V5P3 (space group P63/mcm) was studied in rev-vdW-DF2, where its ω_max (no LO–TO splitting) equals 476 cm⁻¹, its zero-point vibrational energy (ZPVE) equals 0.051 eV per atom and its vibrational contribution to the molar entropy at 298 K, per mole of formula units equals 176.7 J/(mol K).
interstitial H in amorphous In-Ga oxide (In:Ga = 1:5) (mean over sites) was studied in HSE06 + transition-state theory with r²SCAN prefactors (remark: a learned potential made the glass; not checked against measurements), where its log10 of the proton hop rate (s⁻¹) to another O, lowest-barrier hop, charge state +1, 100 °C equals 3.0, its log10 of the proton hop rate (s⁻¹) to another O, lowest-barrier hop, charge state +1, 250 °C equals 5.9 and its log10 of the proton hop rate (s⁻¹) to another O, lowest-barrier hop, charge state +1, 400 °C equals 7.5.
The reaction Si-H* + SiCl4 → Si-Cl* + SiHCl3 on Si(100)-2×1:H, with a single H on every dimer atom (1.18 nm² cell) was studied in rev-vdW-DF2//r²SCAN+rVV10 (remark: not checked against measurements), where its energy change of reaction from isolated reactants to adsorbed products equals -0.39 eV, its reaction energy between isolated reactants and isolated products equals -0.12 eV and its energy of desorption of the volatile product equals 0.28 eV.
Within r²SCAN, ZnO (space group P63mc) with 1.39% Al occupancy of the Zn sites (5.9×10²⁰ Al atoms per cm³) (periodic array of neutral dopants, at the undoped r2SCAN lattice, no spin-orbit coupling) (remark: not checked against measurements) is found to have an electron–dopant scattering potential (rms matrix element × cell volume) for states 0.40 Å⁻¹ apart and 0.54 eV from the band edge of 37 eV Å³.